At the r²SCAN level, BiSrO2Cl (No. 63) (300 K) shows a median speed (heat carriers along the best direction) of 2.0 km/s and a median lifetime (heat carriers along the best direction) of 6.4 ps. At the r²SCAN level, SrGe2 (P-3m1) shows a plasma energy of 1.6 eV, a root mean square Fermi speed of 0.51 ×10⁶ m/s, a states of both spins at Fermi level of 0.09 per eV per atom, an electron phonon coupling lambda of 0.15, a transport electron phonon coupling of 0.13 and a phonon energy below which half of the transport coupling lies of 15 meV.